Ar impurity at the Σ5 (310)[001] symmetric tilt grain boundary in face-centered cubic Cu, area per solute atom of 0.81 nm²
functional: r2SCAN
remark: this method missed its lab check
energy change on moving the solute from a substitutional site in bulk Cu to the most stable segregation site: -1.70 eV

tetragonal MgZnSe2 (No. 115), Zr_Mg, ordered phase of the alloy
functional: HSE06
photoluminescence linewidth at 300 K for recombination of a valence-band hole with the defect in charge state +1: 0.35 eV

Si(100)-(2×1), with one Cl on each dimer atom, etch step Cl2(g) → Cl (held as an anion, near the surface but with no covalent bond to it) + Cl (on the site's own Si and its neighbour Si), with the surface's Si-Si (the named bond) parted (the first reaction of Cl2 near the Si-Si dimer bond of (*Si)2(*SiCl)SiCl; biaxially strained by -2%), 1.14 nm² cell
functional: r²SCAN+rVV10
remark: not checked against measurements
E_ads = E(surface + reactant) − E(surface) − E(reactant): -0.18 eV
reaction energy from separated reactants to product: -0.07 eV

SiF2I2/MoSi2(110) (tetragonal phase, Mo/Si-terminated)
functional: detailed balance with unit sticking on rev-vdW-DF2
remark: this method missed its lab check on binding energies
log10 of the thermal desorption rate constant k_des in s⁻¹ at 200 °C: -5.4
log10 of the thermal desorption rate constant k_des in s⁻¹ at 300 °C: -1.5
log10 of the thermal desorption rate constant k_des in s⁻¹ at 400 °C: 1.1

surface reaction AlH3* + CuCl* → AlH3Cl* + Cu* on an Al/Cu-terminated θ-CuAl2(101) slab
functional: harmonic transition-state theory on rev-vdW-DF2
remark: this method missed its lab check on barriers
log10 of the forward rate constant in s⁻¹ at 200 °C, per site at unit coverages: 9.6
log10 of the forward rate constant in s⁻¹ at 300 °C, per site at unit coverages: 10.1
log10 of the forward rate constant in s⁻¹ at 400 °C, per site at unit coverages: 10.5
300 °C reverse rate constant per site at unit coverages, log10(k/s⁻¹): 10.5

aqueous V-O scission with F⁻ as the etching species (VO(OH)2-OVO(OH)2 cluster for V2O5), pathway with the entering group first bound to the metal, at 1 M etchant with 3 more explicit waters
functional: ωB97M-V/C-PCM//B3LYP-D4
remark: this method missed its lab check; the change with temperature is unreliable; the vibrations don't confirm a saddle; the metal has fewer neighbors than in many solids, so may react far more easily than its film; the metal may hold too few waters; ωB97M-V's barriers on metals are below measured ones; forms with a further bridge, which can be much lower, were left out
log10 k (Eyring, per bond, k in s⁻¹, 80 °C, 1 M etchant): 5.0

rutile SnO2 (No. 136), vanadium-on-Sn substitution, minimum-energy configuration at every charge state
functional: HSE06
remark: the supercell may bias an open shell's anisotropy; not checked against measurements
biaxial strain coefficient of the formation energy, (001) plane, tensile strain positive, charge state q = 0: 108 meV/%
dE_f/dε (uniaxial stress ∥ [100], tensile ε > 0, q = 0): 23 meV/%

polar Pca2₁ HfO2 containing Ca on 6.25% of cation sites together with compensating O-site vacancies on 3.12% of O sites, (001) layer under equibiaxial strain of 0%, one Hf30Ca2O62 special quasi-random cell, domain-wall-free switching through Pbcm with oxygen displaced across the cation layers
functional: PBEsol
remark: the same calculation in r2SCAN+rVV10 missed its lab check; real films switch at far lower fields
theoretical intrinsic coercivity from the steepest slope of the polarization-reversal path, forward: 19.5 MV/cm
backward-switching intrinsic E_c, from the steepest gradient of the energy–polarization path: 19.5 MV/cm

product complex of the gas-phase protolysis Ni(CH2CHCH2)Cp + CH3C(O)OH → Ni(CH3C(O)O)Cp + CH3CHCH2, 2S+1 = 1
functional: ωB97M-V//ωB97X-D3(BJ)
remark: not checked against measurements
enthalpy minus the summed enthalpies of the isolated reactants, all at 298 K: -50.1 kJ/mol

thermal ALD of Rh on Rh(211) from Rh(MeCp)(chd), then NH3, doses: 10 Pa for 2 s then 100 Pa for 10 s, with 5 s purges, chd: 1,3-cyclohexadiene
functional: a mean-field microkinetic model on RPBE//rev-vdW-DF2 (worse than guessing on published processes)
remark: this model missed its lab check; every site acts as a step edge in the model; the precursor already loosens a ligand as it lands; the model has no sink for the precursor's carbon, so any that stays limits growth; unlimited, CVD-like growth from an endless supply of gas, with solid C favoured
net growth per cycle (GPC) of Rh at 100 °C: 0.40 atoms/nm²
net growth per cycle (GPC) of Rh at 200 °C: 0.30 atoms/nm²
net growth per cycle (GPC) of Rh at 300 °C: 0.29 atoms/nm²
net growth per cycle (GPC) of Rh at 400 °C: 0.36 atoms/nm²

adsorbed atomic C on Al/Co-terminated, (110)-oriented CoAl predosed with N to a coverage of 4.4 × 10¹⁴ atoms/cm², surface cell area 0.91 nm²
functional: optB88-vdW//rev-vdW-DF2
remark: the same calculation in rev-vdW-DF2 missed its lab check on clean surfaces; the program warned about an electronic state
E_f (vs. CH4(g), H2(g)): 2.20 eV
change in E_ads with respect to the pristine surface (positive = less strongly bound): 0.69 eV

pristine CoSi2(111) terminated by a complete Si–Co–Si triple layer, O atom (bonded to W, and to Si of the surface) of intact adsorbed WOCl4, surface coverage 0.91 nm⁻²
functional: r²SCAN+rVV10
remark: partly dissociated, with a bond stretched by over 18%; at best metastable, as a reacted form is lower
oxygen–tungsten bond length: 1.82 Å
O–Si bond length to the surface: 1.72 Å
height relative to the topmost heavy atom of the surface before adsorption: 1.6 Å

wurtzite BeO (No. 186), V_O, total magnetization (μB): 0 for q = +2, 1 for q = +1
functional: HSE06 + one-dimensional multiphonon theory
remark: other routes probably dominate; such values missed their lab check badly, and real capture can be far faster
direct multiphonon electron capture cross-section at 300 K, charge state +2: 6.6e-24 cm²
direct multiphonon electron capture cross-section at 150 K, charge state +2: 3.5e-24 cm²
direct multiphonon electron capture cross-section at 450 K, charge state +2: 3.5e-23 cm²
direct multiphonon electron capture coefficient at 300 K for the defect in charge state +2: 1e-16 cm³/s
apparent activation energy for thermally activated electron capture, from σ_n(T) near 300 K, capture at charge +2: 0.07 eV

gaseous BCl2(NHMe), name: dichloro(methylamino)borane
functional: binary-encounter-Bethe (BEB) theory on G0W0 levels//ωB97X-D3(BJ)
remark: not checked against measurements
Maxwell-averaged electron ionisation rate coefficient ⟨σv⟩ at T_e = 2 eV: 2.4e-16 m³/s
Maxwell-averaged electron ionisation rate coefficient ⟨σv⟩ at T_e = 3 eV: 2.3e-15 m³/s
Maxwell-averaged electron ionisation rate coefficient ⟨σv⟩ at T_e = 5 eV: 1.7e-14 m³/s
Maxwell-averaged electron ionisation rate coefficient ⟨σv⟩ at T_e = 10 eV: 9.3e-14 m³/s

HfO2 (Pca21), Si on Hf's site next to Ti on Hf's site, charge +1, spin 1/2, about C1 symmetry, nucleus: Hf with 7 O at 2.00 to 2.58 Å, 2.58 Å from the atom with the most spin
functional: HSE06
remark: a lower, rearranged state exists; the electron may be partly the host's own; the isotropic part lacks core polarization
A_iso(¹⁷⁷Hf): -6.32 MHz
¹⁷⁷Hf dipolar HFC A_dip (A∥ = A_iso + 2A_dip): 0.31 MHz

GaN(0001):OH(0.75 ML)+H2O(0.25 ML) on top Ga atoms, recoil ejection of H2O from the surface, 2.574 eV center-of-mass recoil of H2O along the outward normal, with its O atom 0.52 Å below the highest atom and 1 O-Ga bond to the substrate, cell area 1.05 nm², T = 0 K, one trajectory
functional: r²SCAN molecular dynamics
remark: may be off, as the trajectory didn't conserve energy well
max. displacement in the slab as the H2O group gets clear: 0.33 Å